Computed values

Calculations on a surface Zr atom (bonded to 5 O, and to O of the adsorbate; 1.2 Å below the adsorbate-free surface's top heavy atom; one of 2 alike) beside reacted MoO2Cl2 (split into ClMoO2 (on O and Zr) and Cl (on Zr)) on bare monoclinic ZrO2(001) (coverage 0.93 per nm²) with PBEsol ΔSCF on r2SCAN+rVV10 geometries (remark: its lab check passed, but had no case like this; the surface is metastable, as it has a lower form; other products may be lower; less sure for a transition metal in a compound) yield a core-level Zr 3d5/2 binding-energy shift (relative to the substrate's own line) of 0.03 eV.